wurtzite CdSe [P63mc] was studied in MS2, where its arithmetic mean of the Voigt and Reuss shear moduli equals 14.48 GPa, its VRH Young's modulus equals 39.70 GPa, its elastic modulus C11 equals 71.78 GPa, its elastic modulus C12 equals 44.20 GPa and its elastic modulus C13 equals 37.52 GPa. Experimentally, it has a shear modulus of 15.3 GPa, a Young's modulus of 50 GPa, a C11 of 74.9 GPa (single crystal, 298 K), a C12 of 45.2 GPa (single crystal, 298 K) and a C13 of 39.26 GPa (single crystal, 298 K). Within MACE-MPA-0+D3(BJ) (machine-learned potential), Cd4ZnSe4Te [R3m] is found to have an arithmetic mean of the Voigt and Reuss shear moduli of 12.29 GPa, a VRH Young's modulus of 33.78 GPa, an elastic modulus C11 of 64.67 GPa, an elastic modulus C12 of 35.30 GPa, an elastic modulus C13 of 31.73 GPa and an elastic modulus C33 of 75.91 GPa. Within DFT-PBE, Ge3S2Se [P-3m1] is found to have an arithmetic mean of the Voigt and Reuss shear moduli of 45.23 GPa, a VRH Young's modulus of 108.2 GPa, an elastic modulus C11 of 120.1 GPa, an elastic modulus C12 of 26.04 GPa, an elastic modulus C13 of 36.43 GPa and an elastic modulus C33 of 97.91 GPa. TaVN2 [Pmm2] was studied in DFT-PBE, where its arithmetic mean of the Voigt and Reuss shear moduli equals 236.2 GPa, its VRH Young's modulus equals 568.8 GPa, its Poisson's ratio (Voigt–Reuss–Hill average) equals 0.204, its longitudinal sound velocity vl (polycrystalline) equals 7.628 km/s, its aggregate shear-wave velocity VS equals 4.649 km/s and its Debye temperature derived from elastic moduli equals 712.6 K. RbAg4In6 [P-6m2] was studied in SevenNet-l3i5 (machine-learned potential), where its arithmetic mean of the Voigt and Reuss shear moduli equals 7.29 GPa, its VRH Young's modulus equals 20.56 GPa, its elastic modulus C11 equals 45.68 GPa, its elastic modulus C12 equals 33.53 GPa, its elastic modulus C13 equals 33.81 GPa and its elastic modulus C33 equals 48.33 GPa. Within GFN1-xTB (tight binding), In3PAs2 [C222] is found to have an arithmetic mean of the Voigt and Reuss shear moduli of 16.71 GPa, a VRH Young's modulus of 45.72 GPa, an ω_max(Γ) of the simulation cell of 331.3 cm⁻¹, a total-energy difference E − E(ordered C2221) of 0.188 meV atom⁻¹, a Poisson's ratio (Voigt–Reuss–Hill average) of 0.368 and a HV (empirical estimate) of 2.524 GPa. FeCo3PtNi3 [P4mm] was studied in EAM (force field), where its arithmetic mean of the Voigt and Reuss shear moduli equals 60.53 GPa, its VRH Young's modulus equals 163.2 GPa, its elastic modulus C11 equals 228.0 GPa, its elastic modulus C12 equals 153.1 GPa, its elastic modulus C13 equals 163.6 GPa and its elastic modulus C33 equals 198.8 GPa. Within rev-vdW-DF2, 2H-WSe2 is found to have an arithmetic mean of the Voigt and Reuss shear moduli of 37.76 GPa, a VRH Young's modulus of 90.72 GPa, an elastic modulus C11 of 191.5 GPa, an elastic modulus C12 of 38.08 GPa and an elastic modulus C13 of 11.50 GPa. As measured, WSe2 (P63/mmc) has a Young's modulus of 258.6 GPa (monolayer). PrOCl [P4/nmm] was studied in PET-OMat-S (machine-learned potential), where its arithmetic mean of the Voigt and Reuss shear moduli equals 32.65 GPa, its VRH Young's modulus equals 85.31 GPa, its elastic modulus C11 equals 133.8 GPa, its elastic modulus C12 equals 47.39 GPa, its elastic modulus C13 equals 54.57 GPa and its elastic modulus C33 equals 89.80 GPa. Within PET-OMat-S (machine-learned potential), Mn2SeTe [P-4m2] (remark: not the ground state) is found to have an arithmetic mean of the Voigt and Reuss shear moduli of 11.57 GPa, a VRH Young's modulus of 31.13 GPa, an elastic modulus C11 of 52.41 GPa, an elastic modulus C12 of 16.75 GPa, an elastic modulus C13 of 29.84 GPa and an elastic modulus C33 of 43.33 GPa. Co4HfZrSi4 [C2/m] was studied in MACE-MPA-0 (machine-learned potential), where its arithmetic mean of the Voigt and Reuss shear moduli equals 101.1 GPa, its VRH Young's modulus equals 257.4 GPa, its Poisson's ratio (Voigt–Reuss–Hill average) equals 0.273, its longitudinal sound velocity vl (polycrystalline) equals 6.533 km/s, its aggregate shear-wave velocity VS equals 3.652 km/s and its Debye temperature derived from elastic moduli equals 507.9 K. Ag3Au5 [I4/mmm] was studied in EAM (force field), where its arithmetic mean of the Voigt and Reuss shear moduli equals 33.71 GPa, its VRH Young's modulus equals 93.97 GPa, its elastic modulus C11 equals 212.1 GPa, its elastic modulus C12 equals 104.2 GPa, its elastic modulus C13 equals 133.2 GPa and its elastic modulus C33 equals 165.5 GPa. Within DFT-PBE, cubic RuTe2 is found to have an arithmetic mean of the Voigt and Reuss shear moduli of 77.29 GPa, a VRH Young's modulus of 189.1 GPa, an elastic modulus C11 of 246.5 GPa, an elastic modulus C12 of 47.53 GPa, an elastic modulus C44 of 65.23 GPa and a Poisson's ratio (Voigt–Reuss–Hill average) of 0.223. LaPtBi [F-43m] (using the LuPtBi cell parameters) was studied in PET-OMat-S (machine-learned potential), where its arithmetic mean of the Voigt and Reuss shear moduli equals 50.28 GPa, its VRH Young's modulus equals 135.3 GPa, its elastic modulus C11 equals 234.5 GPa, its elastic modulus C12 equals 101.3 GPa, its elastic modulus C44 equals 41.62 GPa and its Poisson's ratio (Voigt–Reuss–Hill average) equals 0.345. Within MACE-MPA-0 (machine-learned potential), PdPt3Ge2Si2 [Pm] is found to have an arithmetic mean of the Voigt and Reuss shear moduli of 52.28 GPa, a VRH Young's modulus of 141.0 GPa, a Poisson's ratio (Voigt–Reuss–Hill average) of 0.349, a longitudinal sound velocity vl (polycrystalline) of 4.392 km/s, an aggregate shear-wave velocity VS of 2.117 km/s and a Debye temperature derived from elastic moduli of 281.8 K. Within PET-OMat-S (machine-learned potential), YInAlN3 [P3m1] is found to have an arithmetic mean of the Voigt and Reuss shear moduli of 81.01 GPa, a VRH Young's modulus of 209.8 GPa, an elastic modulus C11 of 291.3 GPa, an elastic modulus C12 of 136.9 GPa, an elastic modulus C13 of 80.80 GPa and an elastic modulus C33 of 356.7 GPa. Within DFT-PBEsol, wurtzite SiGe [P63mc] is found to have an arithmetic mean of the Voigt and Reuss shear moduli of 56.08 GPa, a VRH Young's modulus of 137.0 GPa, a structural energy difference relative to the Pmm2 form of 18.80 meV atom⁻¹, a Poisson's ratio (Voigt–Reuss–Hill average) of 0.221 and a HV (empirical estimate) of 8.468 GPa. Within PET-MAD-S 1.6 (machine-learned potential), Ga6P2AsSb3 [Pm] is found to have an arithmetic mean of the Voigt and Reuss shear moduli of 36.47 GPa, a VRH Young's modulus of 90.70 GPa, a Poisson's ratio (Voigt–Reuss–Hill average) of 0.243, a HV (empirical estimate) of 5.507 GPa, a longitudinal sound velocity vl (polycrystalline) of 4.579 km/s and an aggregate shear-wave velocity VS of 2.666 km/s. Within DFT-PBEsol, Cd3MgZn2O6 [P31m] is found to have an arithmetic mean of the Voigt and Reuss shear moduli of 25.80 GPa, a VRH Young's modulus of 71.94 GPa, an elastic modulus C11 of 141.3 GPa, an elastic modulus C12 of 89.52 GPa and an elastic modulus C13 of 94.52 GPa. Hf4MoN5 [R-3m] was studied in MACE-MPA-0 (machine-learned potential), where its arithmetic mean of the Voigt and Reuss shear moduli equals 111.6 GPa, its VRH Young's modulus equals 294.3 GPa, its elastic modulus C11 equals 420.3 GPa, its elastic modulus C12 equals 201.5 GPa, its elastic modulus C13 equals 207.5 GPa and its elastic modulus C33 equals 367.6 GPa. Within PET-OMat-S (machine-learned potential), AgNaCl2 [R-3m] is found to have an arithmetic mean of the Voigt and Reuss shear moduli of 8.45 GPa, a VRH Young's modulus of 23.28 GPa, an elastic modulus C11 of 46.57 GPa, an elastic modulus C12 of 26.76 GPa, an elastic modulus C13 of 24.51 GPa and an elastic modulus C33 of 42.63 GPa. GaBP2 [P-4m2] was studied in MACE-MPA-0 (machine-learned potential), where its arithmetic mean of the Voigt and Reuss shear moduli equals 50.26 GPa, its VRH Young's modulus equals 128.4 GPa, its elastic modulus C11 equals 155.4 GPa, its elastic modulus C12 equals 39.07 GPa, its elastic modulus C13 equals 78.78 GPa and its elastic modulus C33 equals 179.8 GPa. W4GaSe8 [F-43m] was studied in SevenNet-l3i5 (machine-learned potential), where its arithmetic mean of the Voigt and Reuss shear moduli equals 30.46 GPa, its VRH Young's modulus equals 81.22 GPa, its elastic modulus C11 equals 117.4 GPa, its elastic modulus C12 equals 63.17 GPa, its elastic modulus C44 equals 32.93 GPa and its Poisson's ratio (Voigt–Reuss–Hill average) equals 0.333. Within SevenNet-0+D3(BJ) (machine-learned potential), rhombohedral KNbO3 [R3m] is found to have an arithmetic mean of the Voigt and Reuss shear moduli of 29.88 GPa, a VRH Young's modulus of 82.93 GPa, a Poisson's ratio (Voigt–Reuss–Hill average) of 0.388, a longitudinal sound velocity vl (polycrystalline) of 6.032 km/s, an aggregate shear-wave velocity VS of 2.583 km/s and a Debye temperature derived from elastic moduli of 366.3 K.